Simulation summary

Q: What does r²SCAN give for Lu4BiO4Br in #2?
A: The formation energy is -3.0 eV atom⁻¹.

Q: What does r²SCAN give for Y2Fe3Ni in #166?
A: The formation energy is -0.1 eV atom⁻¹.